DFT results

According to DFT-PBEsol, the band of the bend of CH bonded to two C and Ru (mixed with the C-C stretch of CH bonded to two C and Ru; the 3rd highest in wavenumber of 5 such; 2 modes per cell) at the reacting site before the step O-Ru(C5H5)* + HCOOH → O-Ru(O2CH)* + CpH (earlier: RuCp2 binds at O-H and loses Cp as CpH) on OH-terminated α-cristobalite SiO2(101) with 4.9 single Si-OH groups per nm² (1.6 nm² cell) (remark: such values missed their lab check in r2SCAN+rVV10) has a harmonic wavenumber (intensity-weighted mean) of 1025 cm-1.